First-principles data

crystal	symmetry	system	theory	remark	surface formation energy [J/m2]
Bi6AuPd3Sb2	No. 148	(0001) face, 11.9 Å thick layer	r²SCAN	-	0.78
Rb2Cd2OSe2	C2/m	(010) surface, 8.5 Å film	r2SCAN+D4	doubtful: it includes the strain energy of another functional's geometry	0.50